## HCl adsorbed on fluorinated MgO(111), with 13.1 bridging F per nm², adsorbed as the whole molecule, 1.09 per square nanometre
r2SCAN+rVV10 results
remark: not checked against measurements
adsorbate binding energy Eb (more negative = stronger binding): -0.14 eV

## adlayer of Cp on Si-terminated tetragonal WSi2(112), A = 1.24 nm²
rev-vdW-DF2 results
remark: not checked against measurements
E_f per adsorbate at 0.8 nm⁻² (average, referenced to CH4(g) and H2(g)): 4.79 eV
E_f per adsorbate at 1.6 nm⁻² (average, referenced to CH4(g) and H2(g)): 4.91 eV
E_f per adsorbate at 2.4 nm⁻² (average, referenced to CH4(g) and H2(g)): 4.98 eV
E_f per adsorbate at 3.2 nm⁻² (average, referenced to CH4(g) and H2(g)): 5.03 eV
E_f per adsorbate at 4.0 nm⁻² (average, referenced to CH4(g) and H2(g)): 5.15 eV
E_f per adsorbate at 4.8 nm⁻² (average, referenced to CH4(g) and H2(g)): 5.40 eV